MoCu2Co (space group Cmcm) was studied in PBEsol, where its density of states within about 0.2 eV of the Fermi level equals 1.050 states/eV per atom.
Within PBEsol, CdMg2Zn2SeTe4 (space group Cm) is found to have a hole mass (harmonic mean over directions) of 0.307 m_e.
Within HSE06, CaNiF6 (space group R-3) (+2.4% isotropic strain within the (11-20) plane) is found to have a volume of 14.2 Å³ per atom.
PbSn4Te5 (space group C2/m) was studied in r2SCAN, where its formation energy equals -0.31 eV per atom.
Within optB86b-vdW+SOC, Pt3Ni3Zn2 (space group Pmmm) is found to have a density of states within about 0.2 eV of the Fermi level of 1.016 states/eV per atom, a largest spin moment on one atom of 0.406 μB and a largest orbital moment on one atom, in size of 0.044 μB.
SrLi2Se2 (space group C2/c) was studied in PET-OMat-S (machine-learned potential), where its bulk modulus equals 32 GPa.
Within PBEsol, ScVSb (space group I4/mmm) (remark: without LO-TO splitting) is found to have a highest zone-center phonon of 275 cm⁻¹.
Within MACE-MPA-0 (machine-learned potential), Gd6TaO12 (space group R-3) is found to have a shear modulus (Hill average) of 60.89 GPa, a Young's modulus (Hill average) of 160.4 GPa, an elastic constant C11 of 229.5 GPa, an elastic constant C12 of 114.6 GPa, an elastic constant C13 of 93.85 GPa and an elastic constant C33 of 249.6 GPa.
Within PBEsol, FeIr3 (space group P63/mmc) (remark: not the ground state) is found to have a magnetic moment of 0.63 μB per atom.
cesium orthotitanate (space group C2/m) was studied in MACE-MPA-0 (machine-learned potential) (remark: doubtful: it relaxed to a cell whose proportions differ from the given one's by over 8%; without LO-TO splitting), where its highest zone-center phonon equals 593 cm⁻¹.
Within WC, Rb2CuNiCl6 (space group P-3m1) (remark: doubtful: it includes the strain energy of another functional's geometry) is found to have a formation energy of -1.18 eV per atom.
carbon dioxide-I (at 6 GPa) was studied in TASK (remark: doubtful), where its electron effective mass equals 4.81 electron masses.
YSi3 (space group I4/mmm) was studied in HISS, where its volume equals 17.4 Å³ per atom.
Al2InGa5As7Sb (space group Pm) (+1% [001] uniaxial strain) was studied in HSE06 (remark: doubtful: the result may owe much to the strain of another method's geometry), where its computed band gap equals 0.30 eV.
Within revPBE0, Au2SiSe3 (space group Cmc21) is found to have an onset of strong absorption (10 per μm) of 3.777 eV, a reflectance at 589 nm of 19.44 %, a refractive index at 589 nm of 2.577, an extinction coefficient at 589 nm of 0.000, a refractive index at 193 nm of 2.243 and an extinction coefficient at 193 nm of 2.003.
NaAuH2S2 (space group Pm) was studied in PBEsol, where its volume equals 16.7 Å³ per atom.
C6H12S2 (space group P-1) was studied in HSE06+D3, where its density equals 1.209 g/cm³, its mean distance to the nearest neighbour equals 1.171 Å, its lattice constant a equals 4.590 Å, its lattice constant b equals 9.480 Å, its lattice constant c equals 10.25 Å and its mean distance from the S site to its first shell of neighbours equals 1.712 Å.
Within PBEsol, Mg14Si5O24 (space group Pbam) is found to have a computed band gap of 4.80 eV.
Within HSE06, MgGa2SSe3 (space group P1) (+2% [001] uniaxial strain) (remark: doubtful: two programs disagree under PBEsol) is found to have a shortest distance from Ga to its first shell of neighbours of 2.301 Å.
Within r2SCAN+D3(BJ), TiZr3S4Se4 (space group P3m1) (-0.5% [1-100] uniaxial strain) is found to have a volume of 23.1 Å³ per atom.
Zr3O (space group P6322) was studied in r2SCAN, where its formation energy equals -1.52 eV per atom.
Within optB88-vdW, C10H6Br2CuI4N2 (space group P-1) (remark: doubtful: the run may have ended in a false, metastable or unconverged electronic or spin state) is found to have a largest spin moment on one atom of 0.000 μB.
L12 TiPt3 (space group Pm-3m) was studied in OFR2 (remark: doubtful), where its density of states within about 0.2 eV of the Fermi level equals 0.407 states/eV per atom and its mean Fermi velocity equals 2.565 10⁵ m/s.
HfPdHg2 (space group P4/mmm) was studied in PBEsol, where its density of states within about 0.2 eV of the Fermi level equals 0.816 states/eV per atom.